Relaxed structures from a DFT study of interstitial O near the interface of ZrO2/SiO2 on Si(001)

They can include metastable forms and reference structures, such as a clean host or a free molecule. Learned potentials proposed many of the starting structures, and made any amorphous part.

A periodic cell (H4O131Si122Zr33, charge -2), relaxed in r2SCAN:
290
Lattice="10.8885 0 0 0 10.8885 0 1.0815 -0.3679 38.1182" pbc="T T T"
O 2.973 2.451 0.239
Si 9.411 3.496 0.298
Si 4.13 3.596 0.317
O 8.411 7.948 0.297
Si 2.007 6.872 0.427
Si 9.516 9.141 0.389
Si 1.846 1.293 0.503
Si 4.19 9.123 0.502
Si 7.78 1.761 0.566
Si 7.283 6.811 0.601
Si 5.829 2.584 1.648
Si 0.323 8.014 1.639
Si 0.176 2.514 1.665
Si 8.475 5.129 1.724
Si 3.087 5.247 1.696
Si 3.036 10.674 1.827
Si 8.534 10.783 1.778
Si 5.723 7.996 1.863
Si 1.617 3.89 2.994
Si 9.844 6.599 3.007
Si 4.458 1.207 3.056
Si 7.052 3.95 3.137
Si 1.623 9.334 3.125
Si 7.112 9.424 3.115
Si 9.912 1.154 3.177
Si 4.384 6.585 3.161
Si 8.46 2.549 4.429
Si 3.019 2.56 4.375
Si 0.304 5.269 4.406
Si 8.487 7.989 4.396
Si 5.728 5.271 4.54
Si 2.993 7.974 4.463
Si 0.328 10.685 4.538
Si 5.75 10.752 4.485
Si 1.692 1.217 5.815
Si 7.108 1.222 5.826
Si 4.325 3.909 5.821
Si 9.815 3.929 5.79
Si 1.628 6.626 5.81
Si 7.119 6.669 5.821
Si 9.81 9.332 5.828
Si 4.363 9.371 5.813
Si 0.295 2.576 7.16
Si 5.719 2.573 7.163
Si 2.988 5.294 7.172
Si 8.466 5.292 7.179
Si 0.277 7.981 7.183
Si 5.742 8.027 7.179
Si 3.023 10.749 7.194
Si 8.455 10.728 7.161
Si 9.798 1.216 8.517
Si 7.066 3.938 8.524
Si 1.628 3.962 8.536
Si 4.358 6.657 8.527
Si 1.632 9.371 8.522
Si 7.097 9.402 8.543
Si 4.386 1.233 8.554
Si 9.803 6.657 8.568
Si 3.022 2.637 9.879
Si 8.413 2.568 9.883
Si 5.716 5.302 9.897
Si 11.157 5.301 9.922
Si 3.014 8.039 9.888
Si 8.434 8.036 9.918
Si 11.131 10.72 9.867
Si 5.76 10.776 9.905
Si 1.621 1.242 11.122
Si 9.733 3.954 11.236
Si 4.403 9.414 11.231
Si 7.085 1.233 11.326
Si 4.378 3.973 11.314
Si 1.639 6.692 11.252
Si 7.042 6.684 11.263
Si 9.768 9.406 11.308
Si 3.027 -0.037 12.46
Si 11.108 2.528 12.472
Si 8.389 5.336 12.623
Si 3.022 5.395 12.641
Si 11.17 8.049 12.624
Si 5.738 2.607 12.708
Si 5.725 8.065 12.658
Si 8.387 10.73 12.734
Si 1.57 3.931 13.74
Si 1.71 9.497 13.804
Si 4.33 1.209 13.992
Si 9.818 1.222 13.982
Si 9.777 6.704 13.976
Si 7.051 4.017 14.091
Si 4.288 6.829 14.082
Si 7.039 9.371 14.179
Si 2.663 2.428 15.112
Si 10.986 5.076 15.113
Si 0.598 0.092 15.205
Si 8.767 2.871 15.257
Si 5.879 5.689 15.349
Si 3.318 8.684 15.291
Si 5.147 10.294 15.292
Si 8.276 7.755 15.486
O 1.618 1.29 15.655
O 9.9 3.977 15.732
O 7.11 6.661 15.82
H 0.897 5.703 16.189
O 3.049 3.28 16.444
O 8.216 2.13 16.609
O 11.229 10.173 16.613
O 5.076 5.401 16.743
H 5.444 10.711 16.693
O 2.54 8.607 16.773
O 8.943 8.076 16.96
Si 1.315 9.313 17.604
O 6.532 3.634 17.869
Si 2.592 3.351 17.996
O 10.022 5.898 18.001
Si 7.869 2.743 18.07
O 1.081 3.978 18.141
Si 5.313 4.66 18.152
Si 9.794 7.491 18.224
O 11.252 8.192 18.275
O 2.648 1.866 18.6
O 9.245 3.467 18.573
O 3.845 4.16 18.666
Si 10.512 4.506 18.698
O 1.95 10.238 18.77
O 7.362 1.602 19.068
O 5.896 5.607 19.323
Si 2.026 0.755 19.582
O 8.995 7.773 19.632
O 11.41 1.283 19.921
O 6.569 10.182 20.056
Si 7.468 0.629 20.342
O 10.72 4.818 20.259
O 9.066 0.336 20.48
O 2.885 0.625 20.935
Si 6.319 5.289 20.858
Si 10.337 1.104 21.099
O 7.773 4.649 21.122
Si 9.163 8.092 21.225
Zr 5.886 8.922 21.417
O 5.231 4.257 21.509
O 6.295 6.769 21.53
O 10.341 9.068 21.549
O 7.038 1.287 21.741
O 3.193 5.851 21.743
O 4.015 8.336 21.834
O 9.97 2.505 21.898
Zr 9.676 4.567 21.872
O 7.823 8.681 22.035
O 9.296 6.703 22.104
O 2.805 3.236 22.21
O 1.448 7.746 22.241
Si 3.837 4.461 22.272
O 10.99 0.387 22.397
Si 2.937 7.288 22.431
O 5.241 10.443 22.669
Zr 3.11 1.135 22.855
O 11.234 4.912 23.206
Zr 11.487 9.325 23.177
Zr 7.534 6.773 23.369
O 2.491 10.044 23.372
Zr 6.517 0.982 23.653
O 4.845 2.109 23.675
O 1.547 1.921 23.831
O 3.788 4.699 23.925
O 6.394 5.166 23.903
Zr 10.362 1.668 24.036
O 8.79 5.003 23.987
O 5.81 7.794 24.023
O 8.341 2.145 24.074
O 3.284 7.335 24.099
Zr 1.778 3.945 24.257
Zr 4.344 9.35 24.255
O 10.523 -0.157 24.799
Zr 10.343 6.15 24.832
O 8.644 7.607 24.834
O 11.379 7.959 24.76
O 6.146 10.288 25.006
O 3.641 0.466 25.135
Zr 7.44 3.768 25.127
Zr 4.955 6.093 25.065
O 10.911 3.218 25.336
O 1.307 5.607 25.559
O 6.519 1.829 25.653
Zr 4.465 2.366 25.838
O 2.637 3.171 26.024
O 5.513 4.173 26.026
Zr 2.056 7.451 26.133
O 3.64 8.898 26.144
O 6.595 6.451 26.396
O 3.688 6.168 26.624
O 8.482 9.943 26.603
O 9.686 6.157 26.688
Zr 6.682 -0.078 26.925
O 1.362 0.941 26.926
Zr 8.194 7.767 26.87
Zr 10.406 10.58 26.887
O 7.91 3.94 27.026
O 1.191 9.28 26.962
Zr 2.915 10.62 27.019
O 9.814 1.633 27.15
Zr 0.854 2.896 27.298
O 4.611 1.034 27.452
O 6.404 8.969 27.709
Zr 6.396 5.085 28.005
O 9.877 8.134 28.099
O 1.807 7.032 28.176
O 7.174 1.319 28.327
O 10.303 4.117 28.31
Zr 8.792 2.686 28.549
O 2.153 3.967 28.485
O 4.803 3.827 28.556
O 7.911 6.393 28.636
Zr 3.28 5.645 28.66
Zr 9.855 6.065 28.898
O 5.139 6.541 28.993
O 2.715 9.864 28.971
O 10.519 10.517 28.951
Zr 11.638 8.703 29.112
Zr 5.493 2.043 29.386
O 11.703 2.066 29.419
O 7.181 3.661 29.567
Zr 5.712 8.478 29.607
O 5.364 -0.199 29.793
O 3.595 1.695 30.048
O 10.964 7.159 30.255
O 9.175 2.092 30.441
Zr 2.208 3.161 30.417
O 2.806 5.321 30.566
O 7.344 8.395 30.589
Zr 10.776 0.683 30.676
Zr 3.549 10.493 30.676
O 9.381 4.955 30.812
O 11.721 9.586 30.972
O 4.347 8.673 31.056
O 5.74 2.634 31.439
Zr 7.77 3.462 31.627
O 1.626 1.249 31.833
O 11.762 3.964 31.773
Si 10.414 4.812 32.051
Si 7.594 8.572 32.182
O 9.773 0.059 32.281
O 3.442 3.619 32.306
O 6.799 5.093 32.392
Zr 11.061 8.172 32.378
O 9.06 8.026 32.464
O 2.257 7.512 32.621
O 2.796 10.007 32.646
O 7.317 10.117 32.574
Si 4.69 2.689 32.703
Zr 2.467 5.505 32.666
O 4.029 1.197 32.829
O 7.81 1.826 32.769
O 11.088 6.087 32.762
O 6.384 7.778 32.96
Si 8.39 0.354 33.051
Si 2.479 0.651 33.09
O 9.432 3.947 33.079
O 4.488 6.251 33.313
Si 6.128 6.186 33.363
Zr 3.775 8.409 33.673
O 5.391 3.16 34.096
O 11.067 8.785 34.266
O 8.626 0.15 34.647
O 1.951 0.715 34.591
O 2.139 5.139 34.635
Si 9.677 3.759 34.75
O 6.816 6.132 34.842
O 11.186 3.294 34.927
H 1.042 3.936 34.908
O 3.964 9.979 35.027
O 2.992 7.549 35.237
O 8.673 2.683 35.35
O 9.252 5.182 35.32
Si 5.375 2.468 35.59
O 8.966 7.709 35.553
Si 3.153 0.328 35.676
Si 8.116 1.218 35.733
O 6.507 1.331 35.675
O 3.975 1.718 35.69
Si 2.069 6.323 35.747
Si 8.169 6.299 35.728
Si 10.547 8.157 35.657
O 11.435 6.825 35.967
O 5.552 3.519 36.829
O 10.803 9.169 36.923
O 2.572 0.176 37.185
O 8.542 0.744 37.194
O 2.589 5.767 37.178
O 7.709 6.065 37.263
H 5.91 9.379 37.43
O 4.184 7.637 38.094

A periodic cell (H4O131Si122Zr33, charge -1, net moment 1 μB), relaxed in r2SCAN:
290
Lattice="10.8885 0 0 0 10.8885 0 1.0815 -0.3679 38.1182" pbc="T T T"
O 2.964 2.468 0.24
Si 4.122 3.614 0.293
O 8.411 7.961 0.293
Si 2.015 6.88 0.4
Si 9.529 9.142 0.355
Si 1.858 1.292 0.477
Si 4.192 9.139 0.477
Si 7.662 1.663 0.574
Si 9.305 3.396 0.595
Si 7.25 6.86 0.57
Si 0.333 8.026 1.614
Si 0.248 2.495 1.716
Si 5.787 2.591 1.658
Si 3.097 5.268 1.682
Si 8.429 5.218 1.756
Si 3.035 10.678 1.807
Si 8.538 10.757 1.778
Si 5.712 8.023 1.857
Si 1.643 3.929 3.012
Si 9.868 6.633 3.013
Si 4.439 1.204 3.063
Si 7.044 3.938 3.141
Si 1.623 9.344 3.109
Si 7.107 9.425 3.123
Si 9.887 1.157 3.185
Si 4.387 6.599 3.153
Si 3.021 2.572 4.385
Si 8.457 2.559 4.448
Si 0.307 5.287 4.415
Si 8.49 8.002 4.403
Si 5.734 5.29 4.535
Si 2.994 7.988 4.456
Si 0.336 10.699 4.53
Si 5.747 10.76 4.487
Si 1.691 1.229 5.818
Si 7.101 1.228 5.834
Si 4.335 3.922 5.819
Si 9.819 3.943 5.796
Si 1.633 6.646 5.811
Si 7.125 6.679 5.823
Si 9.814 9.35 5.826
Si 4.362 9.379 5.814
Si 0.297 2.587 7.164
Si 5.72 2.586 7.168
Si 2.994 5.308 7.169
Si 8.469 5.305 7.184
Si 0.281 7.998 7.183
Si 5.743 8.036 7.178
Si 8.457 10.739 7.163
Si 3.024 10.758 7.194
Si 9.8 1.226 8.519
Si 1.635 3.974 8.534
Si 7.069 3.95 8.528
Si 4.362 6.668 8.529
Si 1.635 9.384 8.525
Si 7.099 9.41 8.543
Si 4.385 1.244 8.554
Si 9.806 6.672 8.567
Si 3.025 2.648 9.88
Si 8.415 2.579 9.883
Si 5.718 5.313 9.899
Si 11.163 5.314 9.918
Si 8.436 8.046 9.919
Si 3.017 8.051 9.888
Si 11.132 10.731 9.869
Si 5.762 10.786 9.902
Si 1.624 1.253 11.122
Si 9.737 3.966 11.232
Si 4.407 9.424 11.23
Si 7.087 1.243 11.324
Si 4.381 3.983 11.315
Si 1.643 6.702 11.251
Si 7.046 6.695 11.264
Si 9.769 9.416 11.308
Si 3.031 -0.027 12.457
Si 11.11 2.539 12.47
Si 8.394 5.346 12.622
Si 3.024 5.405 12.64
Si 11.173 8.058 12.622
Si 5.741 2.616 12.707
Si 5.728 8.075 12.658
Si 8.388 10.739 12.733
Si 1.572 3.941 13.737
Si 1.714 9.506 13.797
Si 4.332 1.217 13.99
Si 9.82 1.231 13.978
Si 9.781 6.714 13.974
Si 7.054 4.025 14.088
Si 4.291 6.838 14.08
Si 7.041 9.38 14.179
Si 2.665 2.437 15.11
Si 10.99 5.086 15.112
Si 0.599 0.098 15.201
Si 8.768 2.878 15.255
Si 5.88 5.695 15.348
Si 3.318 8.691 15.289
Si 5.148 10.302 15.291
Si 8.28 7.763 15.486
O 1.619 1.297 15.642
O 9.903 3.985 15.721
O 7.112 6.668 15.806
H 0.903 5.714 16.186
O 3.049 3.29 16.438
O 8.215 2.134 16.6
O 11.229 10.175 16.601
O 5.078 5.407 16.738
H 5.447 10.722 16.69
O 2.536 8.607 16.762
O 8.944 8.082 16.956
Si 1.314 9.316 17.599
O 6.527 3.631 17.854
Si 2.591 3.358 17.993
O 10.024 5.901 17.989
Si 7.867 2.745 18.065
O 1.079 3.981 18.129
Si 5.313 4.661 18.149
Si 9.794 7.492 18.223
O 11.25 8.197 18.269
O 2.651 1.87 18.588
O 9.242 3.473 18.559
O 3.843 4.168 18.659
Si 10.511 4.509 18.692
O 1.956 10.243 18.755
O 7.362 1.602 19.058
O 5.902 5.606 19.317
Si 2.031 0.759 19.573
O 8.991 7.769 19.627
O 11.414 1.284 19.909
O 6.575 10.178 20.041
Si 7.473 0.626 20.331
O 10.72 4.82 20.251
O 9.072 0.335 20.463
O 2.892 0.622 20.922
Si 6.323 5.285 20.852
Si 10.341 1.101 21.087
O 7.777 4.643 21.113
Si 9.161 8.087 21.221
Zr 5.892 8.917 21.4
O 5.235 4.25 21.499
O 6.298 6.763 21.526
O 10.341 9.063 21.538
O 7.044 1.28 21.732
O 3.198 5.844 21.733
O 9.973 2.501 21.888
Zr 9.677 4.564 21.866
O 4.024 8.331 21.851
O 7.822 8.679 22.031
O 9.294 6.699 22.1
O 2.806 3.23 22.2
O 1.453 7.742 22.227
Si 3.84 4.454 22.262
O 10.994 0.381 22.383
Si 2.939 7.278 22.426
O 5.253 10.431 22.658
Zr 3.108 1.129 22.845
O 11.235 4.91 23.198
Zr 11.49 9.317 23.164
Zr 7.533 6.765 23.367
O 2.491 10.04 23.361
Zr 6.521 0.972 23.642
O 4.846 2.097 23.665
O 1.546 1.917 23.821
O 3.792 4.69 23.916
O 6.397 5.156 23.902
Zr 10.362 1.664 24.019
O 8.792 4.993 23.982
O 5.811 7.777 24.031
O 8.342 2.139 24.065
O 3.28 7.321 24.094
Zr 1.781 3.94 24.244
Zr 4.346 9.335 24.236
O 11.378 7.948 24.748
O 10.523 -0.162 24.786
Zr 10.342 6.138 24.83
O 8.643 7.591 24.839
O 6.145 10.277 24.999
O 3.64 0.456 25.127
Zr 7.44 3.758 25.121
Zr 4.955 6.081 25.062
O 10.911 3.213 25.325
O 6.52 1.818 25.644
O 1.308 5.596 25.553
Zr 4.466 2.356 25.824
O 2.637 3.161 26.01
O 5.512 4.162 26.025
Zr 2.056 7.442 26.119
O 3.639 8.888 26.129
O 6.595 6.442 26.406
O 3.688 6.161 26.62
O 8.487 9.923 26.602
O 9.69 6.145 26.692
Zr 6.685 -0.096 26.913
O 1.365 0.933 26.927
Zr 8.196 7.749 26.874
Zr 10.409 10.575 26.867
O 7.906 3.929 27.024
O 1.188 9.271 26.952
Zr 2.922 10.61 27.002
O 9.814 1.627 27.133
Zr 0.855 2.889 27.278
O 4.608 1.028 27.446
O 6.403 8.96 27.719
Zr 6.394 5.079 28.006
O 9.876 8.109 28.111
O 1.796 7.015 28.163
O 7.169 1.304 28.32
O 10.3 4.105 28.317
Zr 8.787 2.673 28.528
O 2.155 3.952 28.469
O 4.805 3.82 28.564
Zr 3.274 5.635 28.649
O 7.919 6.365 28.646
Zr 9.862 6.051 28.901
O 10.513 10.504 28.936
O 5.13 6.543 29
O 2.738 9.82 28.955
Zr 11.641 8.69 29.092
Zr 5.489 2.027 29.372
O 11.7 2.061 29.414
O 7.187 3.65 29.564
Zr 5.697 8.478 29.613
O 5.344 -0.211 29.785
O 3.591 1.684 30.052
O 10.979 7.152 30.262
O 9.166 2.073 30.43
Zr 2.211 3.16 30.405
O 2.792 5.303 30.548
Zr 10.772 0.681 30.647
O 7.343 8.385 30.573
Zr 3.527 10.481 30.665
O 9.398 4.926 30.855
O 11.743 9.59 30.948
O 4.372 8.697 31.122
O 5.759 2.603 31.433
Zr 7.785 3.455 31.604
O 1.622 1.264 31.817
O 11.783 3.946 31.81
Si 10.437 4.795 32.089
Si 7.626 8.578 32.157
O 9.822 0.096 32.311
O 3.468 3.616 32.286
Zr 11.095 8.164 32.346
O 6.816 5.083 32.369
O 9.1 8.052 32.429
O 7.354 10.127 32.541
O 2.274 7.502 32.618
Si 4.704 2.675 32.684
Zr 2.476 5.476 32.676
O 2.752 10.014 32.657
O 4.024 1.192 32.841
O 7.829 1.838 32.782
O 11.098 6.085 32.779
Si 8.414 0.365 33.035
O 6.45 7.778 32.973
Si 2.468 0.664 33.067
O 9.477 3.916 33.138
Si 6.161 6.188 33.339
O 4.526 6.276 33.297
Zr 3.768 8.409 33.645
O 5.403 3.142 34.084
O 11.098 8.79 34.249
O 8.611 0.166 34.646
O 1.902 0.81 34.568
O 2.216 5.16 34.608
Si 9.631 3.704 34.794
O 6.877 6.079 34.809
H 11.517 2.391 34.921
O 3.907 10.032 35.016
O 11.117 3.237 35.16
O 3.032 7.566 35.249
O 8.527 2.709 35.386
O 9.313 5.134 35.416
O 9.007 7.676 35.531
Si 5.345 2.468 35.574
Si 10.584 8.144 35.624
Si 3.112 0.375 35.654
Si 8.033 1.206 35.716
O 6.423 1.273 35.694
O 3.917 1.775 35.702
Si 2.11 6.316 35.718
Si 8.207 6.272 35.71
O 11.479 6.83 35.968
O 5.562 3.517 36.817
O 10.806 9.171 36.898
O 2.511 0.227 37.166
O 8.503 0.732 37.175
O 2.608 5.757 37.168
O 7.695 6.088 37.245
H 5.919 9.396 37.411
O 4.192 7.648 38.082

A periodic cell (H4O131Si122Zr33, charge -1, net moment 1 μB), relaxed in r2SCAN:
290
Lattice="10.8885 0 0 0 10.8885 0 1.0815 -0.3679 38.1182" pbc="T T T"
O 2.966 2.461 0.24
Si 4.125 3.606 0.293
O 8.412 7.95 0.295
Si 2.013 6.882 0.391
Si 9.525 9.136 0.36
Si 1.879 1.266 0.473
Si 4.197 9.133 0.482
Si 7.668 1.645 0.576
Si 9.309 3.382 0.588
Si 7.244 6.857 0.576
Si 0.335 8.022 1.615
Si 0.255 2.474 1.7
Si 5.791 2.58 1.654
Si 8.43 5.206 1.747
Si 3.093 5.262 1.673
Si 3.046 10.668 1.822
Si 8.538 10.747 1.79
Si 5.712 8.016 1.869
Si 1.643 3.916 3.002
Si 9.868 6.623 3.009
Si 4.447 1.198 3.069
Si 7.048 3.929 3.137
Si 1.625 9.335 3.114
Si 7.107 9.417 3.133
Si 9.894 1.149 3.185
Si 4.382 6.589 3.153
Si 3.023 2.566 4.383
Si 8.461 2.551 4.447
Si 0.308 5.275 4.41
Si 8.493 7.991 4.405
Si 5.735 5.279 4.531
Si 2.994 7.978 4.459
Si 0.338 10.691 4.534
Si 5.751 10.754 4.496
Si 1.694 1.223 5.819
Si 7.106 1.222 5.838
Si 4.337 3.913 5.819
Si 9.821 3.936 5.796
Si 1.633 6.634 5.811
Si 7.125 6.669 5.823
Si 9.816 9.341 5.827
Si 4.363 9.37 5.816
Si 0.299 2.58 7.164
Si 5.722 2.578 7.169
Si 2.996 5.3 7.17
Si 8.47 5.296 7.184
Si 0.283 7.989 7.184
Si 5.745 8.028 7.179
Si 8.46 10.731 7.166
Si 3.026 10.751 7.196
Si 9.803 1.22 8.521
Si 7.07 3.943 8.529
Si 1.637 3.966 8.535
Si 4.364 6.66 8.53
Si 1.636 9.376 8.525
Si 7.101 9.403 8.544
Si 4.387 1.237 8.556
Si 9.807 6.665 8.568
Si 3.027 2.641 9.882
Si 8.417 2.571 9.885
Si 5.72 5.306 9.901
Si 11.165 5.307 9.919
Si 3.019 8.044 9.889
Si 8.438 8.039 9.921
Si 11.135 10.724 9.871
Si 5.764 10.779 9.904
Si 1.626 1.246 11.124
Si 9.739 3.96 11.233
Si 4.409 9.418 11.232
Si 7.088 1.236 11.325
Si 4.382 3.976 11.317
Si 1.644 6.696 11.253
Si 7.047 6.689 11.266
Si 9.771 9.41 11.31
Si 3.033 -0.033 12.461
Si 11.111 2.533 12.472
Si 8.395 5.34 12.624
Si 3.025 5.399 12.641
Si 11.174 8.052 12.624
Si 5.742 2.61 12.709
Si 5.729 8.069 12.66
Si 8.39 10.733 12.735
Si 1.573 3.935 13.738
Si 1.715 9.501 13.801
Si 4.334 1.213 13.993
Si 9.82 1.226 13.981
Si 9.782 6.708 13.976
Si 7.055 4.02 14.09
Si 4.291 6.833 14.082
Si 7.042 9.374 14.181
Si 2.665 2.432 15.113
Si 10.991 5.081 15.114
Si 0.6 0.093 15.203
Si 8.769 2.874 15.257
Si 3.319 8.687 15.292
Si 5.149 10.297 15.293
Si 5.881 5.691 15.35
Si 8.281 7.758 15.488
O 1.62 1.292 15.645
O 9.904 3.98 15.724
O 7.114 6.662 15.809
H 0.904 5.708 16.188
O 3.047 3.287 16.441
O 8.215 2.132 16.604
O 11.23 10.172 16.605
O 5.078 5.405 16.741
H 5.449 10.716 16.692
O 2.538 8.606 16.767
O 8.944 8.079 16.959
Si 1.314 9.314 17.602
O 6.527 3.631 17.858
Si 2.59 3.356 17.995
O 10.024 5.9 17.993
Si 7.867 2.744 18.067
O 1.079 3.98 18.135
Si 5.313 4.66 18.152
Si 9.794 7.491 18.226
O 11.251 8.195 18.273
O 2.65 1.868 18.591
O 9.242 3.472 18.564
O 3.843 4.166 18.661
Si 10.51 4.508 18.696
O 1.954 10.241 18.76
O 7.362 1.602 19.062
O 5.9 5.604 19.321
Si 2.028 0.758 19.577
O 8.992 7.768 19.631
O 11.412 1.284 19.913
O 6.572 10.18 20.046
Si 7.471 0.628 20.336
O 10.717 4.82 20.256
O 9.069 0.335 20.47
O 2.889 0.624 20.927
Si 6.318 5.286 20.858
Si 10.339 1.103 21.091
O 7.772 4.647 21.122
Si 9.16 8.088 21.225
Zr 5.888 8.92 21.404
O 5.231 4.252 21.506
O 6.291 6.765 21.531
O 10.337 9.066 21.544
O 7.042 1.283 21.736
O 3.195 5.848 21.742
O 9.97 2.502 21.892
Zr 9.674 4.566 21.87
O 4.021 8.335 21.86
O 7.819 8.679 22.033
O 9.292 6.701 22.105
O 2.801 3.234 22.206
O 1.449 7.745 22.235
Si 3.836 4.457 22.27
O 10.994 0.385 22.388
Si 2.936 7.281 22.434
O 5.251 10.434 22.662
Zr 3.103 1.133 22.85
O 11.23 4.911 23.204
Zr 11.486 9.321 23.17
Zr 7.529 6.766 23.37
O 2.488 10.043 23.367
Zr 6.517 0.977 23.646
O 4.841 2.1 23.668
O 1.543 1.921 23.829
O 3.789 4.691 23.924
O 6.393 5.159 23.911
Zr 10.359 1.668 24.024
O 8.787 4.997 23.987
O 5.808 7.78 24.037
O 8.339 2.144 24.072
O 3.276 7.324 24.102
Zr 4.344 9.339 24.241
Zr 1.776 3.944 24.252
O 10.519 -0.156 24.793
Zr 10.336 6.144 24.834
O 8.635 7.597 24.841
O 11.372 7.954 24.755
O 6.142 10.283 25.003
O 3.636 0.46 25.132
Zr 7.438 3.763 25.132
Zr 4.952 6.085 25.07
O 10.906 3.215 25.333
O 6.516 1.825 25.649
O 1.302 5.602 25.558
Zr 4.461 2.362 25.826
O 2.632 3.167 26.02
O 5.508 4.167 26.037
Zr 2.05 7.449 26.122
O 3.636 8.892 26.133
O 6.587 6.448 26.415
O 3.682 6.165 26.626
O 8.481 9.933 26.605
O 9.679 6.148 26.693
Zr 6.682 -0.084 26.917
O 1.362 0.937 26.936
Zr 8.19 7.759 26.876
Zr 10.404 10.579 26.874
O 7.901 3.934 27.036
O 1.188 9.278 26.956
Zr 2.921 10.616 27.007
O 9.81 1.631 27.148
Zr 0.849 2.892 27.286
O 4.604 1.04 27.451
O 6.395 8.973 27.722
Zr 6.392 5.086 28.018
O 9.875 8.121 28.103
O 1.787 7.017 28.166
O 7.165 1.313 28.329
O 10.297 4.111 28.321
Zr 8.784 2.681 28.543
O 2.149 3.959 28.481
O 4.799 3.834 28.581
Zr 3.273 5.641 28.645
O 7.914 6.377 28.651
Zr 9.857 6.06 28.899
O 10.516 10.509 28.943
O 5.122 6.555 29.006
O 2.745 9.818 28.958
Zr 11.642 8.697 29.095
Zr 5.487 2.034 29.383
O 11.695 2.066 29.423
O 7.183 3.655 29.578
Zr 5.683 8.495 29.614
O 5.336 -0.198 29.795
O 3.584 1.691 30.059
O 10.96 7.169 30.264
O 9.165 2.081 30.445
Zr 2.202 3.164 30.412
O 2.783 5.327 30.555
O 7.329 8.403 30.572
Zr 10.77 0.681 30.658
Zr 3.514 10.496 30.673
O 9.388 4.937 30.845
O 11.752 9.597 30.949
O 4.37 8.71 31.139
O 5.759 2.607 31.446
Zr 7.786 3.45 31.624
O 1.607 1.268 31.838
O 11.78 3.972 31.802
Si 10.427 4.813 32.078
Si 7.594 8.577 32.163
O 9.787 0.036 32.276
O 3.461 3.631 32.284
Zr 11.06 8.182 32.346
O 6.817 5.081 32.399
O 9.061 8.031 32.443
Zr 2.476 5.513 32.639
O 2.256 7.521 32.587
O 7.32 10.121 32.566
Si 4.693 2.687 32.689
O 2.759 10.023 32.652
O 4.013 1.206 32.842
O 7.842 1.83 32.8
O 11.087 6.101 32.776
Si 8.406 0.344 33.042
O 6.395 7.777 32.951
Si 2.46 0.669 33.088
O 9.477 3.933 33.127
Si 6.128 6.187 33.341
O 4.49 6.252 33.273
Zr 3.786 8.424 33.603
O 5.389 3.159 34.09
O 11.064 8.791 34.247
O 8.64 0.132 34.642
O 1.949 0.735 34.599
O 2.141 5.132 34.618
Si 9.685 3.765 34.791
O 6.792 6.139 34.836
H 1.049 3.973 34.951
O 3.975 9.98 35.003
O 11.188 3.352 35.115
O 3.007 7.553 35.192
O 8.719 2.663 35.42
O 9.21 5.169 35.371
O 8.964 7.708 35.546
Si 5.379 2.465 35.572
Si 10.548 8.155 35.627
Si 3.165 0.32 35.652
Si 8.12 1.199 35.716
O 6.517 1.333 35.666
O 3.986 1.71 35.71
Si 2.082 6.337 35.705
Si 8.14 6.314 35.715
O 11.443 6.83 35.954
O 5.562 3.517 36.818
O 10.796 9.17 36.904
O 2.583 0.158 37.171
O 8.523 0.691 37.185
O 2.591 5.779 37.15
O 7.66 6.11 37.257
H 5.928 9.395 37.422
O 4.194 7.647 38.076
